{"compound": "Mg2Ca", "space_group": "P6_3/mmc, #194", "measured": "formation enthalpy = -40.2 kJ/mol, or -0.139 eV/atom (Laves phase, 298 K, Sn solution calorimetry)", "method": "SevenNet-0 (machine-learned potential)", "formation energy [eV/atom]": -0.11}
{"compound": "GaScO3", "space_group": "R-3, #148", "method": "RPBE", "remark": "doubtful: it includes the strain energy of another functional's geometry", "formation energy [eV/atom]": -2.45}
{"compound": "ordered Cd0.75Hg0.25S0.25Te0.5Se0.25", "space_group": "Cm, #8", "method": "PET-OMat-S+D3(BJ) (machine-learned potential)", "formation energy [eV/atom]": -0.37}
{"compound": "Pd4GeSi", "space_group": "P-6", "method": "PBEsol", "remark": "doubtful: it includes the strain energy of another functional's geometry", "formation energy [eV/atom]": -0.68}
{"compound": "Sn5Ba", "space_group": "P6/mmm, #191", "method": "PET-OMAD-S (machine-learned potential)", "formation energy [eV/atom]": -0.36}
{"compound": "tantalum monocarbide", "space_group": "P6_3mc, #186", "measured": "TaC (fcc metal sublattice, Fm-3m): formation enthalpy = -140 kJ/mol (298 K)", "method": "PBEsol", "formation energy [eV/atom]": -0.03}
{"compound": "Na2KAsO4", "space_group": "I-42m, #121", "method": "PBEsol", "formation energy [eV/atom]": -1.75}
{"compound": "Pb3Sn2S5", "space_group": "C2/m", "method": "LAK", "remark": "doubtful: it includes the strain energy of another functional's geometry", "formation energy [eV/atom]": -0.58}
{"compound": "SrCaZrTiO6", "space_group": "I-4", "method": "PBEsol", "remark": "doubtful: it includes the strain energy of another functional's geometry", "formation energy [eV/atom]": -3.27}
{"compound": "ordered PtGe0.5Si0.5", "space_group": "Pmn2_1, #31", "method": "PBEsol", "remark": "doubtful: it includes the strain energy of another functional's geometry", "formation energy [eV/atom]": -0.61}
{"compound": "Ta4ZrC5", "space_group": "R-3m, #166", "method": "r2SCAN", "remark": "doubtful: it includes the strain energy of another functional's geometry", "formation energy [eV/atom]": -0.81}
{"compound": "MoWC", "space_group": "Pnc2, #30", "method": "PBEsol", "formation energy [eV/atom]": -0.15}
{"compound": "Pd6GeSi2", "space_group": "P-62m, #189", "method": "r2SCAN+rVV10", "remark": "doubtful: it includes the strain energy of another functional's geometry", "formation energy [eV/atom]": -0.62}
{"compound": "CrB-type yttrium monosilicide", "space_group": "Cmcm, #63", "measured": "formation enthalpy = -135 kJ/mol (298 K)", "method": "PET-OMAD-S (machine-learned potential)", "formation energy [eV/atom]": -0.93}
{"compound": "ordered CoTa1.5Nb1.5S6", "space_group": "P321, #150", "method": "LAK", "remark": "doubtful: it includes the strain energy of another functional's geometry", "formation energy [eV/atom]": -1.07}
{"compound": "Bi2TaSbO8", "space_group": "Immm", "method": "PBE", "formation energy [eV/atom]": -1.67}